{"compound": "trirutile Ta2VO6", "system": "+2% biaxial strain in the (001) plane", "method": "r²SCANh", "remark": "not the ground state", "highest spin magnetic moment among all atomic sites [Bohr magnetons]": 2.515, "median energy of optical excitations [eV]": 6.444}
{"compound": "SrCd2As2", "space_group": "P-3m1", "system": "+1.6% uniaxial strain along [0001], other dimensions held", "method": "PBEsol", "energy difference ΔE with respect to the unstrained lattice [meV per atom]": 1.342, "uniaxial stress σ (positive in tension) [GPa]": 1.312}
{"compound": "Ga3 Ta5", "space_group": "I4/mcm, tetragonal", "system": "+1.6% biaxial strain in the (110) plane", "method": "PBEsol", "V/N [Å³/atom]": 16.8}
{"compound": "CSe2", "space_group": "P42/mnm", "method": "rVV10", "remark": "without LO-TO splitting", "highest-frequency Γ mode without LO–TO splitting [cm^-1]": 1228}
{"compound": "Al6 Ni5", "space_group": "Immm, orthorhombic", "method": "r²SCAN+rVV10", "formation energy [eV/atom]": -0.63}
{"compound": "Pt", "space_group": "Im-3m", "method": "r2SCAN", "electronic density of states near the Fermi level (within about 0.2 eV) [states/eV per atom]": 0.904, "mean Fermi velocity ⟨vF⟩ [10⁵ m/s]": 7.268}
{"compound": "Ag9 Cu1", "space_group": "Pmmm, orthorhombic", "method": "PET-MAD-S 1.6 (machine-learned potential)", "remark": "without LO-TO splitting", "highest-frequency Γ mode without LO–TO splitting [cm^-1]": 166}
{"compound": "Ge5 In2 Sn3 Sr4 Zn6", "space_group": "Fmm2, orthorhombic", "method": "PET-MAD-S 1.6 (machine-learned potential)", "lowest Γ-point phonon frequency excluding acoustic modes (imaginary reported as negative) [cm^-1]": 32.97}
{"compound": "PrTiGe", "space_group": "P4/nmm", "method": "r2SCAN", "highest spin magnetic moment among all atomic sites [Bohr magnetons]": 2.147}
{"compound": "Cd2 Pb2 S1 Se3", "space_group": "Cm, monoclinic", "method": "r2SCAN", "hole conductivity effective mass (directional harmonic mean) [m₀]": 0.498}
{"compound": "Al4 Ir1 Rh3", "space_group": "P4/mmm, tetragonal", "system": "at 5 GPa", "method": "HSE06", "electronic density of states near the Fermi level (within about 0.2 eV) [states/eV per atom]": 0.155}
{"compound": "As2 Cs1 O7 V1", "space_group": "C2, monoclinic", "system": "+3% biaxial strain in the (010) plane", "method": "PET-OMat-S (machine-learned potential)", "energy difference ΔE with respect to the unstrained lattice [meV per atom]": 5.655, "average of the two in-plane principal stresses (tension taken as positive) [GPa]": 1.482}
{"compound": "cobalt metal", "space_group": "R-3m, rhombohedral", "method": "LDA", "magnetic moment per atom [μB per atom]": 1.52, "experiment": "Co (P63/mmc): saturation moment per atom = 1.7 μB (bulk)"}
{"compound": "Cu2HgSiO4", "space_group": "Pmn21", "system": "-2.25% uniaxial strain along [010]", "method": "r2SCAN", "cell parameter a [Å]": 6.551, "unit-cell edge length b [Å]": 5.058, "cell length c [Å]": 5.735, "density [g/cm³]": 7.336, "mean NN distance [Å]": 1.806, "minimum first-shell coordination distance d_min of Cu [Å]": 1.970}
{"compound": "C8H9NSe", "space_group": "P-1, triclinic", "system": "+1.5% biaxial strain in the (001) plane, other dimensions held", "method": "r²SCAN+D3(BJ)", "me* [m₀]": 1.51}
{"compound": "TiIr2", "space_group": "Pnma", "method": "optB88-vdW", "formation energy [eV/atom]": -0.77}
{"compound": "Hf6SnBi2", "space_group": "P-62m", "system": "P-62m order with 50% unlike pairs", "method": "r2SCAN", "theoretical electronic band gap [eV]": 0.00}
{"compound": "C15 NbCr2", "system": "+2% uniaxial strain along [110], other dimensions held", "method": "r2SCAN", "electronic density of states near the Fermi level (within about 0.2 eV) [states/eV per atom]": 1.023, "energy difference ΔE with respect to the unstrained lattice [meV per atom]": 5.250, "uniaxial stress σ (positive in tension) [GPa]": 6.346}
{"compound": "Pb1 S2 Zn1", "space_group": "I-42d, tetragonal", "method": "r2SCAN", "remark": "doubtful", "me* [m₀]": 0.45}
{"compound": "Pb3Cd2S3Te2", "space_group": "R3m", "system": "+3% uniaxial strain along [1-100]", "method": "PBEsol", "me* [m₀]": 0.24}
{"compound": "Ta2 W5", "space_group": "R-3m, rhombohedral", "method": "r²SCAN+D3(BJ)-ATM+SOC", "theoretical electronic band gap [eV]": 0.00}
{"compound": "C22H24Se4", "space_group": "P-1, triclinic", "method": "HSE06+D3(BJ)", "theoretical electronic band gap [eV]": 2.22}
{"compound": "Mo1 Nb1 Se4", "space_group": "Pm, monoclinic", "method": "LDA", "theoretical electronic band gap [eV]": 0.00}
{"compound": "C1 Cu1 N1 O1", "space_group": "P2_1/m, monoclinic", "method": "r²SCAN+D3(BJ)", "theoretical direct gap Eg,dir [eV]": 3.171}